Calculated properties

HSE06 + SOC run on SrZn2As2 (P-3m1), negative charge carriers (e⁻) finished: peak thermoelectric power factor per relaxation time at room temperature = 13 ×10¹⁰ W/(m K² s), peak thermoelectric power factor per relaxation time at 600 K = 42 ×10¹⁰ W/(m K² s), peak thermoelectric power factor per relaxation time at 900 K = 77 ×10¹⁰ W/(m K² s)
r²SCAN run on KGdW2O8 (C2/c), at 300 K finished: median group velocity of heat-carrying phonons along the direction of lowest thermal conductivity = 1.6 km s⁻¹, κ-weighted median phonon lifetime for transport along the least conductive direction = 4.3 ps
r²SCAN+rVV10 run on Ba3Mn2S6 (I4/mmm) finished: Ba-projected mean phonon frequency = 85 cm-1, Mn-projected mean phonon frequency = 182 cm-1, S-projected mean phonon frequency = 191 cm-1
r²SCAN+rVV10 run on SrAgSbTe3 (P21/m) (remark: without LO-TO splitting) finished: top zone-centre optical mode = 151 cm-1
r²SCAN run on Ba4AgSb3O12 (Im-3m) finished: root-mean-square displacement of Ag along one axis at 0 K = 0.036 Å, root-mean-square displacement of Ba along one axis at 0 K = 0.037 Å, root-mean-square displacement of Sb along one axis at 0 K = 0.029 Å, root-mean-square displacement of O along one axis at 0 K = 0.066 Å
r²SCAN run on BaNd2PdO5 (P4/mbm) finished: O c-axis RMS displacement at 298 K = 0.089 Å, rms displacement of O perpendicular to c at 298 K = 0.095 Å
HSE run on ZrOF2 (Pca21) finished: ε∞ = 3.03, refr. index = 1.74, double refraction = 0.204, reflectance R (hν < Eg) = 0.073, αe = 4.71 Å³ per formula unit
HSE06 + SOC run on beta-SrSi2 finished: thermoelectric power of the undoped crystal parallel to the a axis at room temperature = -2 μV K⁻¹, thermoelectric power of the undoped crystal parallel to the a axis at 600 K = -4 μV K⁻¹, thermoelectric power of the undoped crystal parallel to the a axis at 900 K = -5 μV K⁻¹, Sc (undoped, 300 K) = 0 μV K⁻¹, Sc (undoped, 600 K) = 0 μV K⁻¹, Sc (undoped, 900 K) = 1 μV K⁻¹